Within r²SCAN ΔSCF on r²SCAN+rVV10 geometries, an N atom (in C7H13N2Ti; bonded to 2 C and Ti; accepting an H bond from N) of the adsorbed product of the step N-Ti(C5H5)(NMe2)2* + NH3 → N-Ti(C5H5)(NH2)(NMe2)* + HNMe2 (earlier: TiCp(NMe2)3 binds at N-H and loses NMe2 as HNMe2) on NH/TiN(111) (1 ML, bulk-continuation N sites) (adsorption density 1.08 nm⁻²) (remark: its lab check passed, but had no case like this; an idealized termination; the product may have lower forms; the hole is probably overscreened in this small cell) is found to have a N 1s binding energy (referenced to the Fermi level, calibrated to one measured line) of 398.45 eV, a N 1s core-level shift with respect to the substrate line of 1.23 eV and a screening component of the substrate-referenced nitrogen 1s binding-energy shift of 1.22 eV. Fe diffusing by the vacancy mechanism in tetragonal niobium trialuminide (NbAl₃) (No. 139) (replacing aluminum, with an aluminum-site vacancy as its partner) was studied in RPBE on r²SCAN geometries (remark: not checked against measurements), where its vacancy–solute binding energy, positive for attraction equals -0.02 eV. Cr on Sn's site in rutile SnO2 (P42/mnm) (charge +2, spin 1, about C2v symmetry, nucleus: O with 1 Cr at 1.67 Å and 2 Sn at 2.24 Å, 1.67 Å from the atom with the most spin) was studied in HSE, where its principal component of A(¹⁷O) with the smallest absolute value equals 2.82 MHz, its oxygen-17 hyperfine interaction tensor eigenvalue with the middle absolute value equals 3.76 MHz, its largest-magnitude principal value of the ¹⁷O hyperfine tensor equals 10.9 MHz and its core contribution to the ¹⁷O Fermi contact term equals -7.85 MHz. Within r²SCAN, interstitial H in non-crystalline In-Al oxide of metal ratio In:Al = 2:1 (H in a hydroxyl, charge state q = -1, hydroxyl O attached to Al at 1.93 Å and to In at 2.15 Å, next O 1.76 Å from this H) (remark: a learned potential made the glass; this method's wavenumbers just missed their lab check) is found to have an O-H stretching frequency in the harmonic approximation of 3235 cm-1, an O-H bond length of 0.988 Å and a Bader charge on H of 0.61 e.